Compound, Case, Functional, Remark, Result
gaseous GeH2MeCl⁻, "doublet, anion of: chloro(methyl)germane", ωB97X-D3(BJ), the ion is at best metastable, ∠(C–Ge–H)_max 106 °; θ_min(Cl–Ge–H) 94 °; ∠(Cl–Ge–H)_max 156 °; angle subtended at Ge by two H atoms 101 °
gaseous GeHMe3⁺, "doublet, cation of: trimethylgermane", ωB97X-D3(BJ), -, ∠(C–Ge–H)_max 118 °